{"compound": "gaseous W(OH)4", "system": "name: tetrahydroxotungsten", "method": "ωB97M-V without VV10//ωB97X-D3(BJ)", "dipole moment [D]": 0.04}
{"compound": "clean GaN(10-10)", "system": "reaction SiH4(g) → SiH3* + H* (dissociative adsorption; SiH3 goes to the N atom and H to the Ga atom) at two top atoms that surface each other across a trough (bare Ga and bare N), 1.32 nm² cell", "method": "r2SCAN+rVV10", "remark": "not checked against measurements", "adsorption energy before reaction (negative if bound) [eV]": -0.49, "reaction energy (from the separated reactants to the product) [eV]": -1.86}
{"compound": "CH₂CHOH(ads) on W(110)", "method": "detailed balance with unit sticking on optB88-vdW//rev-vdW-DF2", "remark": "the same calculation in rev-vdW-DF2 missed its lab check on binding energies", "log10 of the desorption rate constant in s⁻¹ (200 °C)": -1.8, "log10 of the desorption rate constant in s⁻¹ (300 °C)": 1.7, "log10 of the desorption rate constant in s⁻¹ (400 °C)": 4.1}
{"compound": "O⁺ elimination from CrO₂(OH)⁺ in vacuum to yield CrO(OH)", "method": "ωB97M-V//ωB97X-D3(BJ)", "remark": "not checked against measurements; the double hybrid and the other functionals disagree; unsure, as CCSD(T) disagrees", "dissociation energy at 0 K [eV]": 7.72}
{"compound": "surface decomposition of CH₂NH₂* to CH₂NH* + H* on the Al termination of Al₃Ti(110)", "method": "r2SCAN+rVV10//rev-vdW-DF2", "remark": "not checked against measurements", "reaction energy (each species adsorbed separately) [eV]": 0.24}
{"compound": "beta-trisilicon tetranitride", "system": "Siᵢ defect, total spin moment of 1 μB in the +1 charge state and 0 μB in the 0 charge state", "method": "hybrid DFT (HSE06)", "remark": "the spin is unsure", "transition level above valence band (+1/0) [eV]": 3.59, "transition level below conduction band (+1/0) [eV]": 2.18}
{"compound": "Si(111) with one H on each top Si atom", "system": "etch step (*Si)SiH2Cl + HF(g) → *SiH + SiH2ClF(g) (HF breaking the last Si-Si back bond), surface area of 1.15 nm² per cell", "method": "transition-state theory on r2SCAN+rVV10", "remark": "this method missed its lab check on barriers", "log10 of the rate of crossing the barrier in s⁻¹ (from the gas at 1 Torr, per free site, 25 °C)": -17.1, "log10 of the rate of crossing the barrier in s⁻¹ (from the gas at 1 Torr, per free site, 250 °C)": -8.7, "log10 of the rate of crossing the barrier in s⁻¹ (from the gas at 1 Torr, per free site, 600 °C)": -4.1, "log10 of the rate constant of crossing the barrier in s⁻¹ (from the adsorbed state, 25 °C)": -11.7, "log10 of the rate constant of crossing the barrier in s⁻¹ (from the adsorbed state, 250 °C)": -1.8}
{"compound": "YIr3B2", "space_group": "P6/mmm", "system": "r2SCAN structure", "method": "r2SCAN + Boltzmann transport with a constant mean free path", "remark": "this method missed its lab check; the bands' parts of the mean Hall coefficient nearly cancel, so unequal scattering could change even its sign; so anisotropic that a polycrystal's value can lie far from the mean", "apparent carrier density from the size of the mean Hall coefficient at 295 K [×10²² cm⁻³]": 14.4, "Hall mobility at 295 K per nm of mean free path [cm²/(V s)]": 0.277}
{"compound": "loss of one H atom from adsorbed CH₂NH₂ to the Al/Co-terminated CoAl(110) surface, leaving CHNH₂* and H*", "method": "RPBE//rev-vdW-DF2", "activation barrier from the adsorbed reactant [eV]": 0.24}
{"compound": "monoclinic ZrO2", "space_group": "P21/c", "system": "N on O's site next to a vacancy of O, charge 0, spin 1/2, on the O site with 4 Zr at a mean 2.21 Å and the O site with 3 Zr at a mean 2.09 Å, about C1 symmetry, nucleus: Zr with 6 O at 2.04 to 2.27 Å, with the most spin", "method": "hybrid DFT (HSE06)", "remark": "not checked against measurements", "quadrupole coupling eQVzz/h of ⁹¹Zr [MHz]": -52.2, "field-gradient asymmetry η": 0.61}
{"compound": "amorphous InGaZnO4 (cooled at 270 K/ps)", "system": "O atom (bonded to 1 In, 2 Ga and 1 Zn; 3.43 Å from the defect) at interstitial H (charge +1; as a hydroxyl; nearest metals Ga at 2.3 Å, In at 2.5 Å, Ga at 2.5 Å, Zn at 2.6 Å and Ga at 2.7 Å)", "method": "DFT (r2SCAN)", "remark": "such values missed their lab check; a learned potential made the glass", "quadrupole coupling C_Q of ¹⁷O [MHz]": 2.82, "field-gradient asymmetry η": 0.80}
{"compound": "SiHOC(CF3)(CHC(CF3)(O)) adsorbed on Ru(0001)", "method": "RPBE//rev-vdW-DF2", "remark": "the same calculation in rev-vdW-DF2 missed its lab check", "formation energy (against H2O(g), CH4(g), SiH4(g), HF(g) and H2(g)) [eV]": 10.23}